Simulation summary

r2SCAN on HSE06 geometries gives the Zn–Mg complex (Zn_Al–Mg_Al) in aluminium nitride (charge 0, spin 1, about Cs symmetry, nucleus: Mg with 4 N at 2.00 to 2.06 Å, part of the defect, 2.06 Å from the atom with the most spin) (remark: the isotropic part lacks core polarization) a ²⁵Mg isotropic hyperfine coupling constant of 2.18 MHz and an anisotropic ²⁵Mg hyperfine coupling constant b (A∥ = a + 2b) of -0.46 MHz.
DFT-PBEsol predicts that Pt_3 on clean RuAl(110) (lowest-energy geometry found, no chemical reaction with the support) (remark: the same calculation in r2SCAN+rVV10 missed its lab check) has a per-atom dissociation energy of the supported cluster into isolated adatoms of 0.24 eV, a binding energy of one atom to the rest of the adsorbed cluster, relative to an isolated adatom (positive if bound) of 0.62 eV and an energy per atom above the bulk-metal reference of 0.10 eV.
r2SCAN+rVV10 gives the reaction O-H* + O-Al(OH)2* → (O)2Al(OH)* + H2O (condensation; following O-H* + AlMe3 → O-AlMe2* + CH4 and then O-AlMe2* + H2O → O-AlMe(OH)* + CH4 and then O-AlMe(OH)* + H2O → O-Al(OH)2* + CH4; the grafted Al is bonded to one O and one OH of the surface) on hydroxylated α-Al2O3(0001), with 15.3 bridging OH per nm² (1.37 nm² cell) a ΔZPE of the activation barrier of -0.08 eV and a zero-point vibrational energy correction to the reaction energy with the products separated of -0.11 eV.
optB88-vdW//rev-vdW-DF2 gives the reaction Mo(C6H6)2* → Mo(cyclo[CCHCHCHCHCH])(C6H6)* + H* on Mo(321) precovered with 1.2 C6H6 per nm² (1.67 nm² of surface per periodic cell) (remark: the same calculation in rev-vdW-DF2 missed its lab check on clean surfaces' barriers; DFT didn't follow the whole path) an apparent activation barrier, referenced to the gas-phase reactant of -3.59 eV.
DFT-r2SCAN predicts that a Zn atom (bonded to 5 O; to 4 O without the defect; 3.71 Å from the defect) at an O vacancy with one H 3.0 Å away (charge -1; as H on metal; the missing O was bonded to 1 In and 3 Zn; the metals nearest to the vacant site are Zn at 1.4 Å, Zn at 1.5 Å, In at 2.1 Å, Zn at 2.5 Å and Zn at 3.2 Å) in amorphous In-Zn-O with In:Zn = 1:3 (remark: not checked against measurements; a learned potential made the glass; it may ionize in a larger cell; metals trap two of the electrons, and in HSE06 such forms are almost never as stable as charge +1; without the cell's charged background, about 0.2 eV higher per unit of positive charge; with the core hole its sign may differ) has an initial-state ΔBE(Zn 1s) vs. the Zn mean in the defect-free film of -0.10 eV and an initial-state ΔBE(Zn 1s) vs. the same atom without the defect of -0.09 eV.
r2SCAN+rVV10 gives a Si dangling bond (backed by two Si and one Ge, a centre of the Pb family) near the interface of SiO2 on biaxially strained Si0.5Ge0.5(001) (in-plane lattice constant of Si) (0.9 Å into the Si0.5Ge0.5 from interface 1, total charge 0, reaction: Si-H + H2O → Si-OH + H2) (remark: one path at one site in one model; the reactants have a lower arrangement; not checked against measurements) an ETS − EIS of 1.38 eV and a reaction energy of -0.46 eV.
DFT-r2SCAN gives a Ga atom (neighbours O at 1.84, 1.85 and 1.91 Å; H at 1.57 Å; nearest metal Zn at 2.96 Å; 1.57 Å from the defect) at interstitial H (charge -1; as H on metal; nearest metals Ga at 1.6 Å, Ga at 2.7 Å, Zn at 2.8 Å, Zn at 3.0 Å and Ga at 3.0 Å) in amorphous Ga-Zn-O with Ga:Zn = 2:1 (remark: such values missed their lab check; a learned potential made the glass; usually not the lowest form at this charge; includes a lasting rearrangement of the glass) a NQCC C_Q for Ga-71 of 22.3 MHz and an asymmetry parameter η of the electric field gradient tensor of 0.49.
harmonic transition-state theory on RPBE//rev-vdW-DF2 predicts that the surface reaction CH2CHCHC_ads → CHCHCHC_ads + H_ads on single-crystal Ir(100) has a log₁₀ of the forward rate constant kf (s⁻¹) at 200 °C of 10.7, a log₁₀ of the forward rate constant kf (s⁻¹) at 300 °C of 11.1, a log₁₀ of the forward rate constant kf (s⁻¹) at 400 °C of 11.4 and a log10 of the reverse rate constant in s⁻¹ at 300 °C, per site at unit coverages of 7.4.
r2SCAN-D4/SMD//B3LYP-D4 with no outer waters gives the reaction [Cu(H2O)6]²⁺ + C8H4O4²⁻ ⇌ [Cu(C8H4O4)(H2O)5] + H2O in aqueous solution (ligand, in any protonation state: phthalate) (remark: the same calculation in ωB97M-V/SMD missed its lab check; the method's mean absolute error on like measurements is 10.1 log units) a lg K for complex formation at 25 °C of 16.0.
HSE06//r2SCAN+rVV10 predicts that a rearranged form of bare monoclinic ZrO2(001), after replacing 11.2 O per nm² by S (simulation cell with a 1.07 nm² cross-section parallel to the surface) (remark: a rebuilt layer, which a real surface needn't reach) has a highest occupied energy level in the top half of the slab with respect to vacuum of -7.50 eV and a lowest unoccupied eigenvalue of the upper half of the slab, aligned to the vacuum level of -5.14 eV.
rev-vdW-DF2 gives an ordered monolayer of the amine C4H11N (R-NH2 → RNH2*, R = butyl) on bare hexagonal La2O3(0001) (2.99 molecules per nm², 2 per cell) a no. of gauche bonds in tails of 0 per cell, a mean number of adsorbate–substrate bonds of 1 per molecule and a mean bond length between adsorbate N and surface La of 2.73 Å.
LAK on r2SCAN geometries gives an In atom (bonded to 5 O; 3.08 Å from the defect) at an O vacancy (charge +2; the missing O was bonded to 1 In and 3 Zn; nearest metals Zn at 2.2 Å, Zn at 2.2 Å, Zn at 2.3 Å, In at 2.4 Å and Zn at 3.0 Å) in amorphous indium gallium zinc oxide with an atomic ratio of In:Ga:Zn = 1:3:6 (remark: such values missed their lab check, which had only other elements; a learned potential made the glass; includes a lasting rearrangement of the glass) an indium-115 quadrupolar coupling C_Q of -358 MHz.
r2SCAN molecular dynamics predicts that a recoiling Sb atom in Sb2Te3 (tetradymite structure, bonded to 6 Te, 140-atom cell at 0 K, at r2SCAN+rVV10's lattice, kicked about 3° off [000-1], 49° from pointing at a bonded neighbour, on a line that passes 2.3 Å from the Sb atom 4.0 Å ahead) has a highest kinetic energy reached by any atom except the primary knock-on atom after a recoil of 4.8 eV of 0.5 eV, a highest kinetic energy reached by any atom except the primary knock-on atom after a recoil of 5.26 eV of 0.5 eV, a highest kinetic energy reached by any atom except the primary knock-on atom after a recoil of 5.76 eV of 0.6 eV and a highest kinetic energy reached by any atom except the primary knock-on atom after a recoil of 6.91 eV of 0.6 eV.
DFT-HSE06 predicts that the H–Al complex (H_i–Al_C) in diamond (carbon) (total spin moment of 0 μB in the 0 charge state and 1 μB in the -1 charge state) (remark: the pair isn't bound at some charges; other motions may carry the capture; one vibration describes it poorly; from an extrapolated curve; such barriers missed their lab check, and real ones can be far lower) has a Marcus hole-capture barrier, q = -1 of 0.50 eV.
LAK on r2SCAN geometries gives ZnSe (F-43m) at a substitutional Br doping level of 6.9×10²⁰ cm⁻³ (Se-site dopant fraction x = 3.12%) (neutral dopants in a periodic supercell, undoped r2SCAN lattice parameters, without SOC) (remark: the same calculation in HSE06 missed its lab check) a calculated doping-induced band gap change between the host-like band edges of -0.008 eV.
optB88-vdW//rev-vdW-DF2 predicts that the Rh(hfac)(CO)2* → Rh(CF3C(O)CC(CF3)O)(CO)2* + H* step on a rhodium(111) surface precovered with 11.4 aluminum atoms per nm² (1.57 nm² cell, hfac: hexafluoroacetylacetonate) (remark: the same calculation in rev-vdW-DF2 missed its lab check on clean surfaces' barriers; the layer has a lower arrangement that the search missed; the surface itself rearranges; the layer rearranges into a higher form than its reference, and a lower one may exist; the search may have missed a lower arrangement of the layer; it binds differently on the clean surface) has a difference in gas-referenced transition-state energy between the covered and clean surfaces (covered − clean) of -1.36 eV.
DFT-HSE06 gives a Cr-for-Zn substitution (Cr_Zn) in zinc monoxide (charge +1, spin 3/2, about Cs symmetry, nucleus: O with 1 Cr at 1.88 Å and 3 Zn at 2.03 to 2.05 Å, 1.88 Å from the atom with the most spin) a local p-channel spin population (PAW-sphere projection) of 0.005 electrons.
optB88-vdW//rev-vdW-DF2 predicts that the reaction PtCl2(CO)2* → PtCl2(CO)* + CO* on Si-terminated PtSi(011) (axes b < a < c) precovered with 15.8 Si per nm² (1.58 nm² of surface per periodic cell) (remark: the same calculation in rev-vdW-DF2 missed its lab check on clean surfaces' barriers; the search may have missed a lower arrangement of the layer; only an estimate, as no saddle converged; the clean surface's value is doubtful) has a difference in gas-referenced transition-state energy between the covered and clean surfaces (covered − clean) of 0.51 eV.
PBEsol on HSE06 geometries predicts that an Ag-for-Hf substitution (Ag_Hf) in m-hafnium(IV) oxide (charge -2, spin 1/2, about C1 symmetry, nucleus: Hf with 7 O at 1.99 to 2.27 Å, 3.7 Å from the atom with the most spin) (remark: hardly checked against measurements for such a metal; the isotropic part lacks core polarization) has an isotropic component of the ¹⁷⁷Hf hyperfine tensor of 14.9 MHz and a dipolar ¹⁷⁷Hf hyperfine coupling constant T (A∥ = a_iso + 2T) of 1.33 MHz.
r2SCAN molecular dynamics predicts that the recoil ejection of H from the surface of bare buckled-dimer Si(100)-p(2×2) + H (1.7 nm⁻²) (single trajectory, topmost H bonded to 1 surface Si atom and given 3.689 eV of kinetic energy along the outward normal, 1.18 nm² supercell, T = 0 K) has an instantaneous Ek of H in the surface-normal direction at 2.14 fs of 2.59 eV, an instantaneous Ek of H in the surface-normal direction at 4.95 fs of 1.19 eV, an instantaneous Ek of H in the surface-normal direction at 9.16 fs of 0.52 eV and an instantaneous Ek of H in the surface-normal direction at 15.16 fs of 0.25 eV.
DFT-HSE06 gives O_i near the a-HfO2/a-Al2O3 interface (distance to interface 1 = 1.8 Å, in a-HfO2, local coordination 2 Al + 1 O at q = +2, 4 Al at q = -2) (remark: one site in one model; its depth differs with its charge) a total spin magnetic moment (q = -1) of 1 Bohr magnetons, a d_min of the O atom (bond to Al, q = -1) of 1.955 Å, an IAO charge of the O atom, charge state -1 of -0.48 e and a largest Hirshfeld atomic magnetic moment, on O, in charge state -1 of 0.75 Bohr magnetons.
optB88-vdW//rev-vdW-DF2 predicts that the reaction SiHCl3* → SiHCl2* + Cl* on Si-terminated CoSi2(111) precovered with 16.1 Si per nm² (1.12 nm² cell) (remark: the same calculation in rev-vdW-DF2 missed its lab check on clean surfaces' barriers; it binds differently on the clean surface) has a difference in gas-referenced transition-state energy between the covered and clean surfaces (covered − clean) of -0.44 eV.
ωB97M-V/SMD//B3LYP-D4 predicts that aqueous silicon–hydrogen bond oxidation in the Si(SiH3)2(OH)–H cluster model of Si with H2O2 as the oxidizer (3 extra explicit H2O, [etchant] = 1 M, multistep oxidation pathway) (remark: this method missed its lab check) has a gas-phase electronic energy component of the Gibbs free energy of activation at 25 °C of 24.7 kJ/mol, a ΔΔG‡_solv (continuum model, 25 °C) of 43.7 kJ/mol, a ΔZPVE term in ΔG‡ (25 °C) of 0.9 kJ/mol and a thermal enthalpy correction to ΔG‡ (excluding ZPE) at 25 °C of -4.4 kJ/mol.
r2SCAN+rVV10//rev-vdW-DF2 gives the dissociation of adsorbed SiH2I2 into adsorbed SiHI2 and H on I-covered, Si-terminated tetragonal MoSi2(112) (5.6 I nm⁻²) (1.24 nm² of surface per periodic cell) (remark: the same calculation in rev-vdW-DF2 missed its lab check on clean surfaces' barriers; the barrier may be far too high, as the path may not begin at the reactant's lowest pose; the surface itself rearranges; the layer rearranges into a higher form than its reference, and a lower one may exist; the search may have missed a lower arrangement of the layer; the clean surface was searched harder than the layer) a difference in gas-referenced transition-state energy between the covered and clean surfaces (covered − clean) of 1.28 eV.